DFT results

A (110) slab of La$_4$Re$_6$O$_{19}$ in I23 was studied in r²SCAN+rVV10, where its surface energy σ equals 1.54 J m-2.

The (104) surface of GdBe2Ge2 in I4/mmm was studied in r²SCAN, where its surface energy σ equals 0.78 J m-2.

FeCoSi$_4$ in P4/mmm was studied in r²SCAN, where its formation energy from the elements equals -0.23 eV atom⁻¹.

Within r²SCAN, a (210) slab of CsCuSnS$_3$ in P4/mcc is found to have a surface energy σ of 0.22 J m-2.

Ca6NiCu5As6 in P-62m was studied in HSE06, where its density equals 4.84 g/cm3 and its E$_{hull}$ (compound itself excluded from the hull) equals 59 meV/atom.

Within r²SCAN+rVV10, a (010) slab of Zn$_2$InAsTe$_2$ in Imm2 is found to have a surface energy σ of 0.39 J m-2.

The (110) surface of Tm2CuAl in P4/mmm was studied in r²SCAN, where its surface energy σ equals 1.27 J m-2.

The (001) surface of intermetallic CsTa₁₃GaBi₄ in P2/m was studied in r²SCAN, where its surface energy σ equals 0.21 J m-2.